Crystal & Symmetry & Case & Functional & Remark & Result \\
\hline
cubic diamond (C) & - & (Sn$_{\mathrm{C}}$–N$_{\mathrm{C}}$) defect complex, charge -1, atom: Sn with 1 N at 1.84 Å and 8 C at 1.90 to 2.55 Å, part of the defect & r2SCAN ΔSCF & such values missed their lab check, which had only other elements; one k-point can split like atoms by about 0.3 eV & core-level Sn 3d binding-energy shift (relative to Sn on C's site at charge 0) -1.11 eV; initial-state part of the Sn 3d shift (relative to Sn on C's site at charge 0) -1.16 eV; final-state (screening) part of the Sn 3d shift (relative to Sn on C's site at charge 0) 0.05 eV \\
α-quartz SiO$_2$ & No. 154 & (Na$_{\mathrm{i}}$–Sn$_{\mathrm{Si}}$) defect complex, charge +1, atom: Sn with 4 O at 1.91 to 1.94 Å, part of the defect & r2SCAN ΔSCF & such values missed their lab check, which had only other elements & core-level Sn 3d binding-energy shift (relative to Sn on Si's site at charge 0) 0.94 eV; initial-state part of the Sn 3d shift (relative to Sn on Si's site at charge 0) 0.96 eV; final-state (screening) part of the Sn 3d shift (relative to Sn on Si's site at charge 0) -0.02 eV \\